Calculated properties

Ca6N2SbAs (space group Fm-3m), -2.4% biaxial strain in the (110) plane | PBE | mean atomic volume 22 Å^3/atom
SiSn (space group P3m1) | PW91 | mean atomic volume 28 Å^3/atom
In2Ga2SSe3 (space group P3m1), -3% biaxial strain in the (0001) plane | PBE+D3(BJ) | strain perpendicular to the (0001) plane 1.692 %
HfSnGe2O8 (space group Cmm2), +2.25% biaxial strain in the (001) plane, other dimensions held | HSE06@PBE | calculated lowest direct band-gap energy E_dir 3.183 eV